crystal & case & method & remark & quadrupole coupling C_Q of ¹⁷O [MHz] & field-gradient asymmetry η \\
\hline
amorphous InGaZnO4 (cooled at 3 K/ps) & O atom (bonded to 1 In, 1 Ga and 2 Zn; to 1 In, 2 Ga and 1 Zn without the defect; 3.66 Å from the defect) at interstitial H (charge -1; as a hydroxyl; nearest metals Ga at 2.4 Å, In at 2.5 Å, Zn at 2.6 Å, In at 2.6 Å and Ga at 3.5 Å) & r2SCAN & such values missed their lab check; a learned potential made the glass; metals trap two of the electrons, and in HSE06 such forms are almost never as stable as charge +1; includes a lasting rearrangement of the glass & -3.82 & 0.78 \\